Calculated properties

Compound & System & Functional & Remark & Result \\
\hline
B_Al in the surface plane of γ-TiAl(110) (Al termination) & reference cell for Miller indices: 4 atoms & rev-vdW-DF2 & this method missed its lab check on pure metals & B-on-Al defect formation energy E$_{f}$ (chemical potentials: gas-phase BH$_{3}$ − 3/2 H$_{2}$ for B, elemental solid for Al) -0.04 eV; ΔE$_{seg}$ (this site minus the equivalent site at 5.5 Å depth) -0.51 eV \\
otherwise H-terminated 1 ML Ge on Si(001)-(2×1) & reaction C(CH3)3* → H* + CH2C(CH3)2(g) (β-hydride elimination; the group's β H atom goes to the Ge atom that bore the alkyl) at the two atoms of one dimer (Ge-C(CH3)3 and Ge-H), 2.36 nm² supercell & r2SCAN+rVV10 & - & change in zero-point energy on reaction to the separated products -0.18 eV \\
unsupported (100) nanosheet comprising 6 cationic layers of orthorhombic Pca21-HfO$_{2}$ & polarization along c, NH substituted for O on both surfaces, 2 per surface per 25 Å² cell & r2SCAN on r2SCAN+rVV10 geometries & not checked against measurements; sensitive to the arrangement of H & absolute value of the vacuum-level discontinuity across the film 0.00 eV \\
gas-phase reaction Ti(OH)4 → Ti(OH)3 + OH & - & PBE0-D3(BJ) & not checked against measurements & DH_298 (bond dissociation enthalpy) 427.0 kJ/mol; entropy of reaction at 298 K and 1 bar 158 J/(mol K) \\
Sc substituting for Al paired with O substituting for N at the 180° domain wall on (21-30) in wurtzite AlN & an IDB* broken by a kink at every 2.5 cells, which steps forward by shifting these kinks along, carrying one defect of charge +1 on every 82 Å² of wall, placed at (0.333, 0.667, 0) and (0.333, 0.667, -0.5) in the cell of the non-polar parent & r2SCAN on r2SCAN+rVV10 geometries & not checked against measurements; uncorrected for its images' field, which can attract the wall & defect–domain-wall binding energy (positive = attractive) 0.077 eV; abs(ΔE) between the two domains 0.295 eV \\
amorphous Si3N4 with 4.3 NH2 and 4.3 NH per nm² & bis(ethylcyclopentadienyl)ruthenium adsorbed on a full inhibitor layer of acetylacetone (enol) (bound by Hacac + NH2* → C5H7O2* + NH3; 3.4 per nm²), less one molecule per cell,, 1.16 nm² cell & r2SCAN+rVV10 & one patch of a glass that a learned potential made; the slab has a lower form & nearest molecule-to-inhibitor H-H distance 1.98 angstrom; height of the precursor Ru atom above the topmost heavy atom of the undisturbed layer 1.5 angstrom; Bader charge of the adsorbate 0.01 e \\
dimer-reconstructed Si(100)-(2×1) surface with each dimer atom capped by one H & etch step H2O2(g) → H2O (near the surface, with no covalent bond to it) + O (on its neighbour Si and a further Si), with the surface's Si-Si parted (the first reaction of H2O2 near the Ge-Si back bond of (*Si)2(*SiH)GeH; Ge in place of the reacting Si atom), 1.18 nm² supercell & HSE06-D3(BJ)//r2SCAN+rVV10 & r2SCAN+rVV10 missed its lab check on barriers; another bond may react more easily & activation energy from the adsorbed state 1.18 eV; E$_{TS}$ − E$_{separated}$ reactants 0.92 eV; barrier height for the reverse reaction 5.72 eV; E$_{a}$,overall (largest rise from any state to a later one) 1.18 eV \\
amorphous Al2O3 between TiN(001) electrodes with 5.2 more O per nm² & O atom (bonded to 3 Al at 1.77 to 1.90 Å; 2.4 Å from the defect's centre; 4.1 Å into the amorphous Al2O3 from the electrode's outer plane) at an O vacancy (3.8 Å into the amorphous Al2O3 from the electrode's outer plane) in a stack & PBEsol ΔSCF on r2SCAN geometries & atoms' shifts narrowly missed their lab check; one small model of the interface; the stack has a lower, rebuilt form; the shift's zero is unsure by a few tenths of an eV & O 1s core-level shift relative to the mean binding energy 3 to 5.5 Å from the metal in defect-free amorphous Al$_{2}$O$_{3}$ 0.84 eV; O 1s ΔBE, initial-state part (ref. mean line 3–5.5 Å from the metal in defect-free a-Al$_{2}$O$_{3}$) 0.82 eV; O 1s final-state shift relative to the mean line of defect-free amorphous Al$_{2}$O$_{3}$ between 3 and 5.5 Å from the metal 0.02 eV \\
gaseous CuCp(PH3) & name: (cyclopentadienyl)(phosphine)copper & binary-encounter-Bethe (BEB) theory on Hartree-Fock orbitals with an ωB97M-V threshold & not checked against measurements; Hartree-Fock's electronic state may differ from DFT's & Maxwellian-averaged ionization rate coefficient at an electron temperature of 2 eV 1.2e-15 m³/s; Maxwellian-averaged ionization rate coefficient at an electron temperature of 3 eV 6.1e-15 m³/s; Maxwellian-averaged ionization rate coefficient at an electron temperature of 5 eV 2.8e-14 m³/s; Maxwellian-averaged ionization rate coefficient at an electron temperature of 10 eV 1.2e-13 m³/s \\
wurtzite CoO(0001) with 5.7 bridging OH per nm² (a model of native cobalt oxide) & HfCl4 adsorbed on a full inhibitor layer of aniline (bound by aniline + OH* → C6H6N* + H2O; 3.6 per nm²), less one molecule per cell,, surface cell area 1.40 nm² & transition-state theory on r2SCAN+rVV10 & not checked against measurements; with estimated vibrations & Arrhenius E$_{des}$ for intact molecular desorption at 250 °C 2.69 eV; log10 of the pre-exponential factor for molecular desorption in s⁻¹ at 250 °C 17.9; lg(k$_{des}$/s⁻¹), molecular desorption, T = 150 °C -14.1; lg(k$_{des}$/s⁻¹), molecular desorption, T = 250 °C -8.0; lg(k$_{des}$/s⁻¹), molecular desorption, T = 350 °C -3.8 \\
Ru(acac)2(ad) + O(ad) → Ru(CH$_{3}$C(O)CHC(CH$_{2}$)O)(acac)(ad) + OH(ad) on the (10-15) face of ruthenium & acac: acetylacetonate & RPBE//rev-vdW-DF2 & this method puts whole depositions too far uphill & Δ$_{r}$E for separately adsorbed species -0.25 eV \\
bare TiN(100) slab & reaction BuSH → SH* + C4H9* (BuSH = butanethiol), surface cell area 1.16 nm² & rev-vdW-DF2//r2SCAN+rVV10 & r2SCAN+rVV10 missed its lab check on barriers & activation barrier from the adsorbed state 1.05 eV; energy of the transition state with respect to the separated reactants 0.12 eV \\
gaseous HfH2Cl2 & name: dichlorodihydridohafnium & ωB97X-D3(BJ) & - & vibrational zero-point energy 0.396 eV; lowest harmonic vibrational frequency 91 cm-1; highest harmonic frequency 1801 cm-1 \\
Ru(CO)$_{5}$ on the Al-terminated (100) surface of RuAl & - & optB88-vdW//rev-vdW-DF2 & the same calculation in rev-vdW-DF2 missed its lab check on binding energies & ΔG of adsorption at 200 °C and a pressure of 10 Pa, harmonic adsorbate model -0.63 eV; ΔG of adsorption at 300 °C and a pressure of 10 Pa, harmonic adsorbate model -0.31 eV; ΔG of adsorption at 400 °C and a pressure of 10 Pa, harmonic adsorbate model 0.01 eV \\
gaseous Zn(GeH3)Cl & name: chloro(germyl)zinc & ωB97M-V//ωB97X-D3(BJ) & - & Ge 4p weight in the hole orbital created by vertical ionization 50 %; Cl 3p weight in the hole orbital created by vertical ionization 19 %; Zn 4s weight in the hole orbital created by vertical ionization 11 %; H 1s weight in the hole orbital created by vertical ionization 9 %; hole-orbital weight outside the occupied free-atom shells (vertical ionization) 8 %; r$_{rms}$ of the orbital vacated on vertical ionisation 2.1 angstrom \\
Mo (110), bare & reaction Mo(C6H6)2 → C12H11Mo* + H* (by C-H scission) at a full inhibitor layer of bis(dimethylamino)dimethylsilane (bound by SiMe2(NMe2)2 → SiC6H17N2* + ½ H2; 2.0 per nm²), less one molecule per cell,, surface cell area 1.54 nm² & r2SCAN+rVV10 & not checked against measurements; a structure isn't fully relaxed; the inhibitors move aside, over an unknown barrier & energy of the adsorbed products relative to the separated reactants -3.05 eV \\